DFT-PBEsol run on Hg3Pb3SeTe2S3 in Cm finished: average volume per atom = 29 Å3/atom
MACE-MPA-0 (machine-learned potential) run on YAuO in P4/nmm, (100) surface, 7.6 Å film finished: specific surface energy = 0.9 J/m2
DFT (r2SCAN) run on AlCu2LaMg(100) surface in I-4m2, film thickness 6.2 Å finished: specific surface energy = 1.2 J/m2
DFT (r2SCAN) run on AgPt2Ru3(010) surface in Cm, film thickness 8.1 Å finished: DOS near E_F (about ±0.2 eV) = 1.277 states/eV per atom
BEEF-vdW run on ZrBrCl in R3m, 2D slab, number of layers: 1 finished: calculated smallest valence-to-conduction band gap at the same k-point = 1.500 eV
PBEsol+DMFT run on ZnRu2W in Fm-3m finished: highest long-lived on-site d-electron moment in the paramagnetic (PM) phase = 0.027 Bohr magnetons, largest instantaneous d-shell moment m_inst = 1.463 Bohr magnetons
HISS run on rock-salt ScP, Te substitutional on P (TeP), 1 of 27 replaced finished: DOS near E_F (about ±0.4 eV) = 0.077 states/eV per atom
DFT-PBEsol run on AlGa2Ni3 in P4/mmm finished: average volume per atom = 12 Å3/atom
rSCAN run on TaNbRh6 in P4/mmm finished: DOS near E_F (about ±0.4 eV) = 0.587 states/eV per atom
DFT-PBEsol run on Pd4IrMg5(101) surface in P4/mmm, film thickness 9.3 Å finished: WF = 3.9 eV
DFT (r2SCAN) run on CeIrSn in P-62m finished: DOS near E_F (about ±0.4 eV) = 1.388 states/eV per atom, spin polarization P close to the Fermi level = 55.54 %, largest single-site spin moment (m_max) = 0.399 Bohr magnetons
DFT (r2SCAN) run on InWBa2O6 in Fm-3m finished: DOS near E_F (about ±0.4 eV) = 0.588 states/eV per atom
HLE16 run on MnRaTeO6 in P312, neutral native Mn interstitial (Mn_i), periodic cell with 27 atoms finished: calculated E_gap (HOMO-LUMO) = 0.000 eV
DFT-PBEsol run on VHoO4(110) surface in I4_1/amd, film thickness 7.5 Å finished: largest single-site spin moment (m_max) = 3.896 Bohr magnetons
hybrid DFT (HSE06) run on MgTi2Ir2, (101) film, about 11 Å thick (on the ordered crystal's own axes), with Rh for the outermost Ir finished: calculated bandgap = 0.0 eV
mBEEF run on PtZr2Mg(110) surface in P4mm, film thickness 7.0 Å finished: WF = 3.9 eV
BLYP run on AgCuLiCsBr4 in C2 finished: hole effective mass (harmonic mean over directions) = 1.361 m0, ΔE_mix vs. I222 CsLiCu2Br4 and I222 CsLiAg2Br4 = 2.077 meV/atom
DFT (r2SCAN) run on ordered Cd0.8Hg0.2Se0.2Te0.8 in I-4 finished: elastic constant C33 = 53.75 GPa, elastic constant C44 = 20.42 GPa, Poisson's ratio (Voigt–Reuss–Hill average) = 0.349, longitudinal acoustic velocity (polycrystalline average) = 3.189 km/s, transverse elastic wave velocity in the polycrystal = 1.536 km/s, Debye temperature (elastic) = 158.8 K
DFT-PBEsol run on ordered Cd0.6Hg0.4Se in Cm, Ag substitutional on Cd (AgCd) (site 2 of 2), 1 of 9 replaced finished: calculated E_gap (HOMO-LUMO) = 0.000 eV
DFT-PBEsol run on Ti2PtPdGe2 in Pm, neutral Ge vacancy (site 6 of 8), 48-atom cell, from the pure elements finished: ΔE_f = 4.1 eV
optPBE-vdW run on Ni2CoMoSi5(010) surface in Imm2, film thickness 7.6 Å (remark: doubtful: it includes the strain energy of another functional's geometry) finished: specific surface energy = 1.5 J/m2
DFT (r2SCAN) run on Al3AgY4, (110)-cut slab, t ≈ 10 Å, outermost Al atoms replaced with In finished: WF = 3.4 eV
MACE-MPA-0 (machine-learned potential) run on ReSr3O6 in I4/m finished: formation energy from the elements = -2.6 eV/atom
MS-PBEl run on ZnFe5(010) surface in Cmmm, film thickness 11.8 Å (remark: doubtful: it includes the strain energy of another functional's geometry) finished: specific surface energy = 2.7 J/m2